Computed values

rev-vdW-DF2//r2SCAN+rVV10 gives the reaction Mo(PhEt)2 → C16H19Mo* + H* (by C-H scission, on the surface's metal atoms; Mo(PhEt)2 = bis(ethylbenzene)molybdenum) at a full inhibitor layer of aniline (bound by aniline → C6H6N* + ½ H2; 4.5 per nm²) on clean TiN (100) facet (1.78 nm² surface unit cell) (remark: not checked against measurements; a structure isn't fully relaxed; from a constrained structure, not a true saddle) an E$_{TS}$ relative to the separated reactants of 3.96 eV, an activation energy from the adsorbed state of 4.59 eV and an E$_{TS}$(inhibited) − E$_{TS}$(uninhibited), each at its best site of 3.77 eV. PBE0-D3(BJ) on r2SCAN+rVV10 geometries gives the reaction Si-O + H2O → Si-OH + H-O of one molecule with one Si-O bond in amorphous carbon-doped silicon oxide (SiCOH) with a methyl/Si molar ratio of one third (represented by Si$_{30}$C$_{10}$O$_{55}$H$_{30}$) (one site chosen for a low-lying TS, d(Si–O) = 1.62 Å, ∠Si–O–Si = 122°, 4 O on the attacked Si, 2 Si on the leaving O) (remark: barely checked against measurements; the glass is a bond-switching model; probably about 0.2 eV too low, to judge by coupled cluster on molecules) a reaction barrier measured from the free molecule and the empty glass of 0.59 eV and an E$_{TS}$ − E(lowest state of the molecule beside the bond) of 0.97 eV. rev-vdW-DF2//r2SCAN+rVV10 gives the reaction O-H* + Ru(tmm)(CO)3 → O-Ru(CO)3(tmm·H)* (Ru(tmm)(CO)3 = tricarbonyl(trimethylenemethane)ruthenium) at a full inhibitor layer of 3-hexyne (bound by hexyne + H* → C6H11*; 2.5 per nm²) on a-HfO$_2$ with an OH site density of 6.7 sites/nm² (1.19 nm² surface unit cell) (remark: not checked against measurements; one patch of a glass that a learned potential made) an E$_{TS}$ relative to the separated reactants of 2.27 eV, an activation energy from the adsorbed state of 2.83 eV, an E$_{TS}$(inhibited) − E$_{TS}$(uninhibited), each at its best site of 1.74 eV and an E(adsorbed products) − E(separated reactants) of 1.12 eV. r2SCAN+rVV10 gives the reaction Si(nPr)Cl3 → SiC3H7Cl2* + Cl* (Si(nPr)Cl3 = trichloro(propyl)silane) on a-Al$_2$O$_3$ with an OH site density of 7.2 sites/nm² (1.11 nm² surface unit cell) (remark: this method missed its lab check on barriers; one patch of a glass that a learned potential made; the slab has a lower form) an E$_{TS}$ relative to the separated reactants of -0.40 eV.